Crystal, System, Method, Remark, Result
5-layer stack of BN in Ab Bc Ab Ca Ab stacking, "stacking listed bottom to top, anions in uppercase", r²SCAN+rVV10, -, lattice constant (fixed at the lone layer's) 2.498 Å; electrostatic potential step (vacuum above minus below) -8.9 mV; out-of-plane 2D polarization (positive upward) -0.079 pC/m
5-layer stack of WS2 in AbA BaB CbC BcB CbC stacking, "stacking listed bottom to top, anions in uppercase", rev-vdW-DF2, not checked against measurements, lattice constant (fixed at the lone layer's) 3.170 Å; interlayer binding energy (per interface) 22.79 meV/Å²; electrostatic potential step (vacuum above minus below) 61.2 mV; out-of-plane 2D polarization (positive upward) 0.542 pC/m
AbA BcB CaC AbA BcB CaC AbA BcB-stacked 8-layer MoS2, "stacking listed bottom to top, anions in uppercase", optB86b-vdW, not checked against measurements, lattice constant (fixed at the lone layer's) 3.161 Å; interlayer binding energy (per interface) 25.25 meV/Å²; electrostatic potential step (vacuum above minus below) -416.9 mV; out-of-plane 2D polarization (positive upward) -3.691 pC/m
5-layer stack of WSe2 in AbA BaB CbC BaB AbA stacking, "stacking listed bottom to top, anions in uppercase", r²SCAN+rVV10, -, lattice constant (fixed at the lone layer's) 3.303 Å
"stack of α-In2Se3 (fourfold side down), α-In2Se3 (fourfold side down) and α-In2Se3 (fourfold side up) (bottom to top) in AbBcA BaAcB AcBbA stacking", "stacking listed bottom to top, anions in uppercase", optB86b-vdW, not checked against measurements, lattice constant (fixed at the lone layer's) 4.047 Å